DFT results

Formula & Space group & Case & Theory & Remark & Result \\
\hline
SiF2 adsorbed on α-cristobalite SiO2(101) with 4.9 single silanols per nm² & - & coverage 0.61 per nm², reacted: SiOHF2 (with OH from the surface, on Si) & r2SCAN+rVV10 & this method missed its lab check; other products may be lower & E$_{ads}$ for reactive adsorption from the gas phase (negative if exothermic) -1.88 eV \\
the reaction MoO2Br2* → MoO2Br* + Br* on Mo(110) precovered with 7.1 CH3 per nm² & - & 1.12 nm² cell & harmonic transition-state theory on rev-vdW-DF2 & this method missed its lab check on clean surfaces' barriers; only an estimate, as no saddle converged; may be too fast, as any rise to the separated fragments isn't counted & log10(k$_{1}$/s⁻¹), forward step, T = 200 °C 6.0; log10(k$_{1}$/s⁻¹), forward step, T = 300 °C 7.1; log10(k$_{1}$/s⁻¹), forward step, T = 400 °C 7.9; log10 of the probability of reaction per impinging gas molecule at 300 °C, provided the layer does not block it 0.0 \\
C at the Cu/TaN coincidence phase boundary, (111) plane of Cu against the N-terminated (0001) plane of WC-type TaN & - & substituting on the most compressed Cu site, one solute atom per 0.66 nm², matched at 4:3 surface cells, rotated by 30°, TaN strained by -0.6% and -0.6% & r2SCAN & not checked against measurements; an idealized interface, with no sites tried inside the TaN & energy of the segregated solute minus that of the solute on an interstitial site in bulk Cu -0.33 eV \\
gas-phase dissociation SnMe(NH2)2 → SnMe(NH2) + NH2 & - & - & CCSD(T)//ωB97X-D3(BJ) & not checked against measurements & bond dissociation energy at 0 K 1.58 eV \\
substrate-free TiO$_{2}$ film (tetragonal rutile, P42/mnm) with (110) orientation and 4 layers of cations & - & 2×1 cell, with 4 HF taken up on each face per 38 Å² cell & r2SCAN on r2SCAN+rVV10 geometries & not checked against measurements & surface energy (mean of both faces, relative to the crystal and free HF at 0 K) -0.99 J m⁻²; adsorption energy per HF relative to the bare film (negative if favorable) -0.946 eV \\
amorphous indium-gallium oxide (1:2 In:Ga) & - & O atom (bonded to 3 Ga at 1.85 to 1.93 Å), defect-free, quenched sample 2 & HSE06 on r2SCAN geometries & such values missed their lab check; a learned potential made the glass & nuclear quadrupole coupling constant C_Q of ¹⁷O 4.92 MHz \\
interstitially C-doped (2 $\bar{3}$ 5)/($\bar{1}$ 0 $\bar{1}$) asymmetric GB (104°) in the MnP-type phase of NiSi & - & site ranked 133 of 147 from the most stable by a learned potential, 0.79 solute atoms per nm² & PBEsol + Landauer transport & the same calculation in r2SCAN missed its lab check on pure metals' clean boundaries; may depend on the cell's size; may not be converged & added area-specific resistance vs. the undoped boundary 0.24 fΩ m²; ASR (area-specific resistance) 2.09 fΩ m²; mean electron reflectivity seen from the (2 $\bar{3}$ 5) grain 54.2 %; mean electron reflectivity seen from the ($\bar{1}$ 0 $\bar{1}$) grain 57.7 %; Landauer G/A 0.2673 ×10¹⁵ S/m² \\
(001)-oriented polar orthorhombic HfO$_{2}$ (space group Pca2_1) between short-circuited (110)-oriented molybdenum electrodes & - & 4 cation planes thick, bcc Mo strained to fit the film, abrupt single-domain model, polarization counted from cubic fluorite & r2SCAN+rVV10 & not checked against measurements; rough, as the film has no bulk-like middle & fraction of the bulk out-of-plane polarization retained at the center of the film 110 % \\
rutile TiO2 with 2 Al for Ti and 1 O vacancy in 16 formula units & - & lowest arrangement found, (001) film at -1% biaxial strain, space group Fmm2, the ideal rutile cell's axes a ≤ b & LDA & the same calculation in PBEsol on the r2SCAN+rVV10 structure missed its lab check; the rutile cell can't hold a distortion that may lower it & optical relative permittivity parallel to a 6.35; ion-clamped dielectric constant along b 6.35; high-frequency dielectric constant along c 7.70 \\
the gas-phase reaction SiH3CH2CHCH2 → CH3CHCH2 + SiH2 & - & - & transition-state theory on CCSD(T)//PBE0-D3(BJ) with Lindemann falloff & the same calculation in ωB97M-V missed its lab check on main-group rates & log10 of the first-order rate constant in s⁻¹ at 300 °C under 100 Pa of N$_{2}$ -12.4 \\
β-Si$_{3}$N$_{4}$ & P6$_{3}$/m & point defect Ti$_{\mathrm{Si}}$, charge -1, spin 1/2, about Cs symmetry, nucleus: Ti with 4 N at 1.93 to 1.99 Å, part of the defect and with the most spin & HSE06 & - & Voronoi atomic spin population ρ 0.843 electrons; integrated s spin density inside the atomic PAW sphere 0.007 electrons; p contribution to the site's PAW-sphere spin magnetisation 0.007 electrons; integrated d spin density inside the atomic PAW sphere 0.803 electrons \\
otherwise H-covered Si(110) & - & reaction GeCl2(g) → GeCl2* (addition to dangling bonds; the Ge atom bridges the two sites) at two bonded surface atoms (bare Ge and bare Ge), 1.25 nm² cell & transition-state theory on rev-vdW-DF2//r2SCAN+rVV10 & r2SCAN+rVV10 missed its lab check on barriers; a barrierless path may exist & log10[k(800 °C)/s⁻¹], starting from the adsorbed state 11.3; log10[k(1000 °C)/s⁻¹], starting from the adsorbed state 11.5 \\